| compound | space group | case | theory | remark | result |
|---|---|---|---|---|---|
| monoclinic HgZn7S8 | Cm, #8 | V_{S}^{0} (site 3 of 8), 32-site supercell, all Δμ = 0 relative to the elemental phases | LDA | doubtful: it includes the strain energy of another functional's geometry | formation energy 4.42 eV |
| WRuNi2 | P4/mmm | - | r2SCAN | - | density of states within about 0.4 eV of the Fermi level 0.716 states/eV per atom |
| KH4MnO2Cl3 | P-1 | - | HSE06 | - | theoretical widest gap near the Fermi level 5.070 eV; theoretical gap between filled and empty levels 5.070 eV; largest spin moment on one atom 4.417 μB |
| tetragonal Cr2TaNbF12 | I4/mmm, #139 | - | HSE06 | - | largest spin moment on one atom 3.293 μB |